Simulation summary

wurtzite boron nitride, (0001) biaxial strain, ε = -1.2% by PBE → strain normal to the (0001) plane 0.140 %
KLaSn<sub>2</sub>Te<sub>6</sub> (P4/mmm) by r²SCAN (remark: doubtful) → density of states within about 0.2 eV of the Fermi level 0.382 states/eV per atom
Ge<sub>2</sub>Si<sub>2</sub>VW (P4/mmm), (001) biaxial strain, ε = +1% by PBEsol → density of states within about 0.2 eV of the Fermi level 0.352 states/eV per atom, energy relative to the unstrained cell 3.146 meV/atom, mean in-plane stress, positive in tension 3.960 GPa
In6Se5S, sheet by PBE (remark: doubtful) → electron affinity 4.53 eV
ordered Ga<sub>1.5</sub>Al<sub>0.5</sub>NAs (Cmm2), (001) biaxial strain, ε = -1% by MACE-MPA-0 (machine-learned potential) (remark: doubtful: it relaxed to a cell whose proportions differ from the given one's by over 8%) → volume 16.4 Å³ per atom
In2SeS, sheet, +0.5% biaxial strain in its plane by optB88-vdW (remark: doubtful) → ionization potential 6.18 eV
AsB<sub>3</sub>GaN<sub>3</sub> (Pmm2) by MS2 (remark: doubtful: it includes the strain energy of another functional's geometry) → energy of formation -0.19 eV per atom
Ba<sub>3</sub>O<sub>9</sub>SnTi<sub>2</sub> (Cmmm), (001) biaxial strain, ε = -3% by MACE-MPA-0 (machine-learned potential) → energy relative to the unstrained cell 25.24 meV/atom, mean in-plane stress, positive in tension -10.67 GPa
Al<sub>6</sub>NiRu (P-6m2) by PET-OMat-S (machine-learned potential) → shear modulus (Hill average) 45.44 GPa, Young's modulus (Hill average) 121.6 GPa, elastic constant C11 200.2 GPa, elastic constant C12 142.3 GPa, elastic constant C13 49.18 GPa, elastic constant C33 246.9 GPa
PbSn (R-3m) by LDA → volume 27.3 Å³ per atom
2H-tungsten disulfide (P6<sub>3</sub>/mmc), external pressure of 0.5 GPa by rev-vdW-DF2 → lattice constant a 3.166 Å, lattice constant c 12.29 Å, density 7.717 g/cm³, mean distance to the nearest neighbour 2.415 Å [measured: WS2 (C7, P63/mmc) at ambient pressure: a = 3.16, c = 12.3 Å; WS2 (P63/mmc) at ambient pressure: density = 7.6 g/cm³]
CuNiRu (P3m1) by SevenNet-0 (machine-learned potential) → lowest optical phonon at the zone centre (negative if imaginary) 99.43 cm⁻¹
zinc-blende BeSe (F-43m), -1.2% uniaxial strain along [111] by GFN1-xTB (tight binding) → energy relative to the unstrained cell 1.532 meV/atom, uniaxial stress, positive in tension -2.425 GPa
Si<sub>4</sub>TaTiZr<sub>2</sub> (Pmm2), uniaxial [010] strain of +2.4%, laterally clamped by PET-OMAD-S (machine-learned potential) → energy relative to the unstrained cell 7.103 meV/atom, uniaxial stress, positive in tension 5.799 GPa
cubic rubidium hexafluorosilicate, -0.5% [001] uniaxial strain by PBEsol → energy relative to the unstrained cell 0.184 meV/atom, uniaxial stress, positive in tension -0.103 GPa
HfO<sub>2</sub>W (P-6) by r2SCAN+rVV10 (remark: doubtful: it includes the strain energy of another functional's geometry) → energy of formation -1.65 eV per atom